| formula | space group | theory | remark | energy relative to the composition-weighted average of Ca2PdAuP2 and Ca2PtAuP2 in their P-6m2 forms [meV/atom] |
|---|---|---|---|---|
| Au2PtPdCa4P4 | Imm2, No. 44 | BLYP | doubtful: it includes the strain energy of another functional's geometry | -1.729 |